DFT results

Co substituting for Al at the Σ5 (210)[001] symmetric tilt grain boundary in L12 Al3Sc, substituting for Al 2.2 Å from the boundary plane, one solute atom per 1.12 nm² by r2SCAN (remark: not checked against measurements) → E_seg relative to a substitutional site in bulk Al3Sc (negative if bound) -0.31 eV